crystal, space group, functional, "calculated QP gap E_g (G₀W₀, no e–h interaction) [eV]"
rhombohedral BiAlO3, R3c, "G₀W₀@r2SCAN, before the exciton", 4.41
ScMgAg2F7, No. 44, "G₀W₀@r2SCAN, before the exciton", 5.65
Li4P2O7, P-1, "G₀W₀@r2SCAN, before the exciton", 9.61
KLiSi2O5, P21, "G₀W₀@r2SCAN, before the exciton", 8.33
Y2P4O13, No. 15, "G₀W₀@r2SCAN, before the exciton", 8.91
AgBC4N4, No. 215, "G₀W₀@r2SCAN, before the exciton", 7.69
InGeSe3, No. 162, "G₀W₀@r2SCAN, before the exciton", 1.59
MoLaN3, No. 15, "G₀W₀@r2SCAN, before the exciton", 3.34
wolframite-type NbScO4, -, "G₀W₀@r2SCAN, before the exciton", 5.48
β-MoMgO4, No. 12, "G₀W₀@r2SCAN, before the exciton", 6.50
ZnK2Te2, No. 72, "G₀W₀@r2SCAN, before the exciton", 3.61
α-GaPO4, No. 152, "G₀W₀@r2SCAN, before the exciton", 8.31
Li2CaSiO4, I-42m, "G₀W₀@r2SCAN, before the exciton", 8.61
CdMg2Se3, No. 9, "G₀W₀@r2SCAN, before the exciton", 3.51
Sn2TiO6, No. 136, "G₀W₀@r2SCAN, before the exciton", 3.94
In2BaC2, No. 164, "G₀W₀@r2SCAN, before the exciton", 0.40
Mg2GaSbN4, Pmn21, "G₀W₀@r2SCAN, before the exciton", 3.01
HfMgO3, No. 148, "G₀W₀@r2SCAN, before the exciton", 7.63
ZrGeO4, I41/a, "G₀W₀@r2SCAN, before the exciton", 6.33
Ga2Si2O7, P21/c, "G₀W₀@r2SCAN, before the exciton", 7.10
V2Ca2O7, No. 2, "G₀W₀@r2SCAN, before the exciton", 5.33
Rb7NbAs4, Pmn21, "G₀W₀@r2SCAN, before the exciton", 1.99
GaSI, Pca21, "G₀W₀@r2SCAN, before the exciton", 3.80
Sn5W8O22, P63/m, "G₀W₀@r2SCAN, before the exciton", 2.57